Computed values

BaCo4Sn12 (Im-3) / r²SCAN / calculated band gap with SOC: 0.00 eV
LaYPtAg (F-43m) / r²SCAN / calculated band gap with SOC: 0.00 eV